DFT results

With PBEsol, we obtain for PtCo3SiGe3 (Pm) (remark: doubtful) a near-Fermi-level density of states (DOS, window half-width ≈ 0.2 eV) of 0.447 states/eV per atom. With vdW-DF-cx, we obtain for InVP2Cl2 (P-6m2) a near-Fermi-level density of states (DOS, window half-width ≈ 0.2 eV) of 0.732 states/eV per atom. Calculations on FePt2Pd (P4/mmm) with LDA yield a near-Fermi-level density of states (DOS, window half-width ≈ 0.2 eV) of 1.191 states/eV per atom, a Fermi velocity averaged over the Fermi surface of 2.854 10⁵ m/s, a spin polarisation near the Fermi level of -40.67 % and a largest on-site spin moment of 3.215 Bohr magnetons. With LAK, we obtain for MnVO3 (R3c) a near-Fermi-level density of states (DOS, window half-width ≈ 0.2 eV) of 0.602 states/eV per atom, a spin polarisation near the Fermi level of 100 % and a largest on-site spin moment of 4.179 Bohr magnetons. With WC, we obtain for NbMoPt6 (P-6m2) (on the lattice of NbMoCo6) a near-Fermi-level density of states (DOS, window half-width ≈ 0.2 eV) of 0.685 states/eV per atom. With PBE, we obtain for GeTa4C4Sn (Imm2) a near-Fermi-level density of states (DOS, window half-width ≈ 0.2 eV) of 0.609 states/eV per atom. Calculations on GaGe2InTe5 (P3m1) with LDA yield a near-Fermi-level density of states (DOS, window half-width ≈ 0.2 eV) of 0.337 states/eV per atom. With PBE, we obtain for NiAuSn8 (C222) (uniaxial [010] strain of -1.5%) a near-Fermi-level density of states (DOS, window half-width ≈ 0.2 eV) of 0.368 states/eV per atom.